According to DFT-HSE06, Sb4SiSe7S [R3m] has an onset energy of strong light absorption (abs. coeff. 10/μm) of 2.075 eV, a reflectance (589 nm) of 35.94 %, an index of refraction at 589 nm of 3.926, an imaginary refractive index (589 nm) of 0.502, an index of refraction at 193 nm of 1.508 and an imaginary refractive index (193 nm) of 2.218.
According to mTASK, cesium mercury thallium selenide (CsHg2TlSe4) [I222] has an onset energy of strong light absorption (abs. coeff. 10/μm) of 2.733 eV, a reflectance (589 nm) of 18.57 %, an index of refraction at 589 nm of 2.515, an imaginary refractive index (589 nm) of 0.000, an index of refraction at 193 nm of 1.234 and an imaginary refractive index (193 nm) of 0.898.